First-principles data

Na3SbO4 (space group P-43n), +2% biaxial strain parallel to (111), zero out-of-plane strain by HSE06@PBE => theoretical bandgap 4.03 eV
GeSiO4 (space group Cmmm), +2% biaxial strain parallel to (001), zero out-of-plane strain by GW (G0W0@PBE) => theoretical bandgap 4.81 eV